compound  case  theory  remark  largest Mg-C bond length change, adsorbed minus free molecule [Å]  largest C-C bond length change, adsorbed minus free molecule [Å]
MgCp2 adsorbed on bare anatase TiO2(101)  undissociated, 0.86 molecules/nm²  r²SCAN+rVV10  partly dissociated, with a bond stretched by over 18%  1.642  -0.038